Computed values

A-type lanthanum oxide, Bi replacing La (Bi_La), q = +1, S = 1/2, approximately C_3v symmetry | r2SCAN on HSE06 geometries (remark: this charge is never the stable one) | summed spin population Σρ(Bi) 0.18 electrons | summed spin population Σρ(La) 0.01 electrons | summed spin population Σρ(O) 0.81 electrons